Task: estimate the r²SCAN result for Rh<sub>4</sub>WZn<sub>3</sub> (P4/mmm).
Answer: plasma frequency 3.45 eV, root-mean-square Fermi velocity 4.81 ×10⁵ m/s, ρ<sub>0</sub> × λ 20.8 ×10⁻¹⁶ Ω m², minimum plasma energy ħω_p 3.24 eV, ω<sub>p</sub>,max 3.85 eV and figure of merit ρλ along the optimal transport axis 16.8 ×10⁻¹⁶ Ω m²